Computed values

Formula & Symmetry & System & Functional & Remark & Surface energy [J/m^2] \\
\hline
Ru2Ta3O10 & P42/mnm & (103) surface & r2SCAN & - & 1.31 \\
trigonal Mn2Rh3Sb (10-14) & P-3m1, #164 & - & r2SCAN & - & 1.54 \\
tetragonal Zn4Po3Se (001) & I-42m, #121 & - & r2SCAN & - & 0.36 \\
orthorhombic Sn2O (211) & Ibam, #72 & - & r2SCAN & perhaps lowered by a distortion & 0.23 \\
monoclinic Zn2PtO4 (20-1) & Cm, #8 & - & r2SCAN & may be polar & 1.61 \\
NaMg2GaTe4 & Pmn21 & (100) surface & r2SCAN+rVV10 & - & 0.39 \\
pseudobrookite-type aluminum titanate (011) & - & - & r2SCAN & - & 0.98 \\
rhombohedral Ga16Al15Si2As31 (11-23) & R3m, #160 & - & r2SCAN & may be polar & 0.95 \\
hexagonal MnPtGe (10-10) & P-62m, #189 & - & r2SCAN & - & 1.41 \\
monoclinic K2MoO4 (potassium molybdate) & C2/m, #12 & (11-2) surface plane & r2SCAN+rVV10 & - & 0.40 \\
monoclinic Mn2Ti2F15 (101) & P2_1, #4 & - & r2SCAN+U+rVV10 & - & 0.18 \\
orthorhombic Y3Ni2RhSb3 (100) & Pnma, #62 & spin polarisation off & r2SCAN & perhaps lowered by a distortion & 1.26 \\
monoclinic ZnMo2O7 (11-1) & P2_1, #4 & - & r2SCAN & - & 0.29 \\
monoclinic FeCoSi2 (10-1) & P2_1, #4 & - & r2SCAN & - & 2.23 \\
Fr2SrF4 & Pbam & (110) surface & r2SCAN+rVV10 & - & 0.30 \\
Lu3Y3MoSb2 & P-62m & (21-30) surface & r2SCAN & - & 1.05 \\